Calculated properties

Within r²SCAN ΔSCF on r²SCAN+rVV10 geometries, a Nb atom (in Cl4Nb; bonded to 4 Cl, and to O and 2 Ir of the surface) of reacted NbCl5 (split into Cl4Nb (on Ir and O) and Cl (on Ir)) on Ir(111)-(2×2) with 0.25 ML of O in fcc sites (0.98 nm⁻² coverage) (remark: not checked against measurements; other products may be lower; less sure for a transition metal in a compound) is found to have a XPS chemical shift of Nb 3d5/2 vs. Nb bonded to 5 Cl in NbCl5(g) (adsorbate-free surface work function added) of -4.02 eV, a Nb 3d5/2 binding-energy shift excluding final-state relaxation, with the pre-adsorption surface work function added (reference: Nb bonded to 5 Cl in gas-phase NbCl5) of -1.18 eV and a final-state (FS) term of the Nb 3d5/2 CLS (ref. Nb bound to 5 Cl in NbCl5 gas, adsorbate-free surface WF added) of -2.84 eV.